Simulation summary

Calculations on orthorhombic In2 Sc1 Y2 [Immm] with HSE06 (remark: doubtful: it includes the strain energy of another functional's geometry) yield an E$_{f}$ of -0.49 eV/atom.